Calculated properties

When tetragonal SrNd<sub>2</sub>Ga<sub>2</sub>O<sub>7</sub> (P4<sub>2</sub>/mnm) is calculated with r2SCAN, the density is 6.94 g/cm³ and the energy above competing phases is 9 meV/atom.
We ran r2SCAN on tetragonal CuBe<sub>3</sub> (P-4m2) and found that its density is 4.34 g/cm³, its energy above competing phases is -6 meV/atom, its cohesive energy is 3.94 eV/atom and its states at Fermi level is 0.11 per eV per atom.
We ran r2SCAN on rhombohedral Ba<sub>2</sub>Sr<sub>2</sub>NiFeMo<sub>2</sub>O<sub>12</sub> (R-3m) and found that its largest atomic moment is 3.71 μB, its magnetisation is 0.09 T, its size of the spin polarisation at Fermi level is 100 % and its lead of parallel spins over the best other order is -35 meV per magnetic atom.
We ran HSE06 on monoclinic SrBe<sub>4</sub>O<sub>5</sub> (C2) and found that its theoretical least direct gap is 6.12 eV.
When rhombohedral Y<sub>3</sub>N<sub>2</sub>H<sub>3</sub> (R-3m) is calculated with SCAN, the volume is 11.4 Å³/atom.
We ran r2SCAN+rVV10 on the (001) surface of Bi5Mo2O11Cl5 (P-1) (remark: from the mean of two faces 0.3 eV apart) and found that its semilocal ionisation energy is 8.62 eV and its semilocal electron affinity is 6.56 eV.
We ran r2SCAN on trigonal Co<sub>12</sub>Ni<sub>12</sub>IrAu<sub>8</sub> (P-3) and found that its theoretical band gap is 0.00 eV.
When the tetragonal LaBi<sub>2</sub>O<sub>4</sub>I(001) surface (P4/mmm) is calculated with r2SCAN (remark: may be polar), the surface energy is 0.75 J/m2.